DFT-r2SCAN gives MnFe6Al5 in Cmmm a plasma energy ħω_p of 2.41 eV, a √⟨v_F²⟩ of 2.14 ×10⁵ m/s, a ρ0λ product of 19.7 ×10⁻¹⁶ Ω m², a lowest Drude plasma frequency of 1.61 eV, a maximum plasma energy ħω_p of 3.06 eV and a product of resistivity and electron mean free path along the most favourable axis of 12.9 ×10⁻¹⁶ Ω m².
DFT-r2SCAN predicts that Ba2Pt4Ga3Sn in P-4m2 has a width of the photon-energy range with hyperbolic dispersion of 0.00 eV and an average interband contribution to Im(ε) in the 800–2500 nm range of 36.
DFT-r2SCAN gives trigonal NiCm₆Si₂S₁₄ in P3 an occupation n_3d per Ni atom of 8.5, a barycentre of the filled part of the Ni 3d band referenced to the valence band edge Ev of -2.04 eV, a Cm 6d electron count per atom (filled states) of 1.9, a Cm 5f electron count per atom (filled states) of 7.1, a center of gravity of occupied Cm 5f states relative to the valence band edge Ev of -2.51 eV and an occupation n_3p per Si atom of 2.2.
DFT-r2SCAN gives monoclinic Pd₄ZrHf₂Sb₄ in Pm a plasma energy ħω_p of 1.17 eV, a √⟨v_F²⟩ of 2.72 ×10⁵ m/s, a ρ0λ product of 107 ×10⁻¹⁶ Ω m², a lowest Drude plasma frequency of 0.63 eV, a maximum plasma energy ħω_p of 1.60 eV and a product of resistivity and electron mean free path along the most favourable axis of 62.3 ×10⁻¹⁶ Ω m².